Computed values

Q: What does MACE-MPA-0 (machine-learned potential) give for Sc2In2AlGaN6 [No. 8]?
A: The enthalpy of formation is -0.84 eV/atom.

Q: What does DFT (LDA) give for Mo at the vanadium position (Mo_V) in CoVTe4 [No. 187] (on 1 of 4 sublattice sites) (remark: doubtful: it includes the strain energy of another functional's geometry)?
A: The energy of substitution is 0.24 eV.